DFT results

With LAK, we obtain for TaWCo6 [P4/mmm] a mean density of states in a window of roughly ±0.2 eV centred on E_F of 0.761 states/eV per atom.

With LDA, we obtain for Hf3ZrO8 [Pmm2] (+1% [001] uniaxial strain) a V/N of 10.7 Å3/atom.

With PBE, we obtain for WMo [Cmmm] (remark: without LO-TO splitting) a highest Γ-point phonon frequency of 242 1/cm.

Calculations on Nb2MnCo3 [P63/mmc] with PET-OMat-S (machine-learned potential) (remark: without LO-TO splitting) yield a highest Γ-point phonon frequency of 357 1/cm.

With revTPSS, we obtain for SnGe [Imm2] a mean density of states in a window of roughly ±0.2 eV centred on E_F of 0.051 states/eV per atom.

Calculations on a free-standing 2D crystal of Re3S5Se with PW91 yield a theoretical bandgap of 0.00 eV.

Calculations on SnSiO3 [R32] with MACE-MPA-0 (machine-learned potential) yield an E_f of -1.77 eV per atom.

With PBEsol, we obtain for TaNbAs2 [Imm2] (biaxially strained by +0.5% in the (001) plane) a strain-induced change in total energy of 0.788 meV/atom and a direction-averaged in-plane stress σ_ip (positive for tension) of 1.439 GPa.

With PBEsol, we obtain for Hf2ZrNbN4 [Cmmm] (uniaxially strained by -4.5% along [001], zero transverse strain) a mean density of states in a window of roughly ±0.2 eV centred on E_F of 0.330 states/eV per atom, a strain-induced change in total energy of 39.62 meV/atom and a uniaxial stress (tension positive) of -26.49 GPa.

With PBE+D3(BJ), we obtain for antimony telluride [Pnma] a conduction-band effective mass of 0.20 m₀.

With PBEsol, we obtain for ZrGe2SiO8 [C2] (+1.5% biaxial strain in the (001) plane) a strain-induced change in total energy of 0.007 meV/atom and a direction-averaged in-plane stress σ_ip (positive for tension) of 0.362 GPa.

Calculations on face-centered cubic gold with PBEsol yield an elastic tensor component C44 of 38.58 GPa. When Au (Fm-3m) is measured, the C44 is 42 GPa (cubic, single crystal, 296.5 K).